First-principles data

Compound & Symmetry & Case & Functional & Average DOS within approximately ±0.4 eV of the Fermi level [states/eV per atom] & Spin polarization P close to the Fermi level [%] & M$_{tot}$ per cell [μB] & Maximum atom-resolved spin moment [μB] \\
\hline
Co$_3$Ag$_2$Cu$_3$ & Cm & neutral copper vacancy defect (next to 2 Ag, 6 Co and 4 Cu), 24-atom cell & GGA-PBEsol & 1.093 & -68.71 & 15 & 1.702 \\